Simulation summary

Calculations on a neutral missing S atom (site 3 of 7) in Cd3HgZn3S7 (cadmium mercury zinc sulfide) (R3m, #160) (42-atom cell, chemical potentials of the pure elements) with SevenNet-l3i5 (machine-learned potential) yield a defect formation energy of 1.84 eV. Calculations on a neutral C vacancy in Hf4Ti2CN5 (P3m1) (48-atom cell, from the pure elements) with PET-MAD-S 1.6 (machine-learned potential) yield a defect formation energy of 2.20 eV. With DFT (PBEsol), we obtain for a neutral missing W atom (next to 4 Ta and 4 W) in Ta-W-Mo compound TaW2Mo (Pmmm, #47) (32-atom cell, chemical potentials of the pure elements) a defect formation energy of 3.91 eV. Calculations on a neutral Ag self-interstitial in CsAg3F6 (cesium silver fluoride) (P1, #1) (30-atom cell, chemical potentials of the pure elements) with DFT (PBEsol) (remark: doubtful) yield a defect formation energy of 0.35 eV. Calculations on a neutral interstitial Li atom in Pb7SSe4Te2 (C2/m, #12) (42-atom cell, chemical potentials of the pure elements) with r²SCAN+rVV10 (remark: doubtful) yield a defect formation energy of -0.29 eV. With MACE-MPA-0 (machine-learned potential), we obtain for neutral Mn on the As site in CsMnAs (cesium manganese arsenide) (P4/nmm, #129) (24-atom cell, chemical potentials of the pure elements) (remark: doubtful: it relaxed to a cell whose proportions differ from the given one's by over 8%) a defect formation energy of 3.64 eV. Calculations on neutral Ga on the Sb site (site 3 of 6) in InGa5Sb6 (indium gallium antimonide) (P1, #1) (24-atom cell, chemical potentials of the pure elements) with SevenNet-l3i5 (machine-learned potential) yield a defect formation energy of 0.53 eV. Calculations on a neutral missing W atom in ordered Zr0.5Ti0.5WSi4 (C222, #21) (24-atom cell, chemical potentials of the pure elements) with r2SCAN meta-GGA yield a defect formation energy of 2.78 eV.